According to HSE06 + SOC, holes in kaolinite Al<sub>2</sub>Si<sub>2</sub>O<sub>5</sub>(OH)<sub>4</sub> (remark: The holes are so heavy that they may hop rather than move in bands, which the calculation assumes) has a highest power factor normalised by the relaxation time at room temperature of 16 ×10¹⁰ W/(m K² s), a highest power factor normalised by the relaxation time at 600 K of 15 ×10¹⁰ W/(m K² s) and a highest power factor normalised by the relaxation time at 900 K of 14 ×10¹⁰ W/(m K² s). At the r2SCAN + SOC level, electrons in orthorhombic BaYCuTe<sub>2</sub>S in Cmcm, orthorhombic (remark: The undoped crystal's own electrons and holes change the coefficient by 10 μV/K or more up to 10¹⁸ per cm³ at 900 K, and the second set's often at heavier doping and lower temperature too. Those values hang on the gap, and on giving electrons and holes the same relaxation time. r2SCAN usually makes a gap too narrow. HSE06 gives these bands a gap of 1.06 eV) shows a highest power factor normalised by the relaxation time at room temperature of 3.1 ×10¹⁰ W/(m K² s), a highest power factor normalised by the relaxation time at 600 K of 8.8 ×10¹⁰ W/(m K² s) and a highest power factor normalised by the relaxation time at 900 K of 16 ×10¹⁰ W/(m K² s). At the HSE06 + SOC level, electrons in Cu2CdSiS4 in Pmn21 shows a highest power factor normalised by the relaxation time at room temperature of 2.0 ×10¹⁰ W/(m K² s), a highest power factor normalised by the relaxation time at 600 K of 5.4 ×10¹⁰ W/(m K² s) and a highest power factor normalised by the relaxation time at 900 K of 11 ×10¹⁰ W/(m K² s). According to HSE06 + SOC, electrons in tetragonal SrLa<sub>2</sub>Ta<sub>2</sub>N<sub>6</sub> in I4/mmm, tetragonal has a highest power factor normalised by the relaxation time at room temperature of 13 ×10¹⁰ W/(m K² s), a highest power factor normalised by the relaxation time at 600 K of 31 ×10¹⁰ W/(m K² s) and a highest power factor normalised by the relaxation time at 900 K of 47 ×10¹⁰ W/(m K² s).